First-principles data

w-GaN:Gd with Gd at 33.3% of cation sites, ε = -2% (biaxial), (0001) film, Ga32Gd16N48 SQS supercell, collective wurtzite-to-wurtzite inversion via the layered-hexagonal geometry | DFT-r2SCAN (remark: not checked against measurements) | activation barrier for ferroelectric switching 393.5 meV per formula unit | ΔE(reversed − initial), same dopant site occupancy 3.6 meV per formula unit
polar orthorhombic (Pca21) Hf0.5Zr0.5O2 with Ba on 3.12% of the cation sites and compensating vacancies on 1.56% of the O sites, (111) film at -1% biaxial strain, one quasi-random Zr16Hf15BaO63 cell, lowest unconstrained path found for polarization reversal in 32 formula units | DFT-PBEsol (remark: not checked against measurements) | activation barrier for ferroelectric switching 34.8 meV per formula unit